Calculated properties

Crystal & Symmetry & Case & Theory & Work function φ [eV] \\
\hline
V$_{6}$IrSi(100) & F4$_{1}$32, cubic & - & r²SCAN & 4.20 \\
Li4ZnGa2 & Cmcm & (130) surface & r²SCAN & 2.87 \\
Ta$_{2}$W$_{3}$Si$_{10}$(31$\bar{3}$) & C2/m, monoclinic & - & r²SCAN & 4.37 \\
PrNi$_{2}$B$_{2}$C(112) & I4/mmm, tetragonal & spin-paired calculation & r²SCAN & 3.67 \\
ScAsS(101) & P4/nmm, tetragonal & - & r²SCAN & 5.20 \\
YPdSi2 & Cmcm & (150) surface & r2SCAN+rVV10 & 4.17 \\
MnCo2Ga4 & P4/mmm & (112) surface & r²SCAN & 4.62 \\
La$_{5}$Ge$_{3}$N(101) & P4/ncc, tetragonal & - & GGA-PBEsol & 2.69 \\
half-Heusler TiNiSb(100) & - & - & r2SCAN+rVV10 & 4.08 \\
TaWSi$_{4}$(101) & P4/mmm, tetragonal & - & r2SCAN+rVV10 & 5.10 \\
Ti$_{4}$N$_{3}$(10$\bar{1}$) & P2/c, monoclinic & - & r²SCAN & 3.11 \\
TaVRe$_{2}$(331) & Fm$\bar{3}$m, cubic & - & r²SCAN & 4.48 \\